DFT results

crystal & symmetry & case & method & remark & result \\
\hline
ZnInGaO4 & R3m & H on O's site, ordered model, (1 Ga + 3 Zn)-coordinated O site, charge +1, no free-carrier scattering, 1e20 defects/cm³ & r²SCAN + T-matrix and Boltzmann transport & this method missed its lab check on dopants that give free carriers; the defect's scattering is probably a little low; the real, disordered material conducts heat much less well & mean phonon-defect scattering rate from the force-constant change alone (0.5 THz) 0.0074 ns⁻¹; mean phonon-defect scattering rate from the force-constant change alone (1 THz) 0.17 ns⁻¹ \\
beta-carborundum & - & C-site Mg, charge +1, 1 unpaired electron, Mg relaxed off the site, like an interstitial beside a vacancy, no free-carrier scattering, 1e20 defects/cm³ & r²SCAN + T-matrix and Boltzmann transport & this method missed its lab check on dopants that give free carriers; the defect's scattering is probably a little low; leaves out scattering by the defect's spin or reorientation; rough, as its electronic state depends on the k-points & mean phonon-defect scattering rate from the force-constant change alone (2 THz) 2.7 ns⁻¹; mean phonon-defect scattering rate from the force-constant change alone (3 THz) 210 ns⁻¹; mean phonon-defect scattering rate from the force-constant change alone (4 THz) 78 ns⁻¹; mean phonon-defect scattering rate from the force-constant change alone (6 THz) 250 ns⁻¹; mean phonon-defect scattering rate from the force-constant change alone (8 THz) 200 ns⁻¹; mean phonon-defect scattering rate from the force-constant change alone (12 THz) 190 ns⁻¹ \\